DFT results

crystal  symmetry  method  calculated density [g cm⁻³]  E_hull (compound itself excluded from the hull) [meV per atom]  energy of cohesion [eV/atom]  density of states at the Fermi level [per eV per atom]
Ti-Fe-Co compound TiFeCo2  P4/mmm  DFT-r2SCAN  7.42  13  5.00  0.34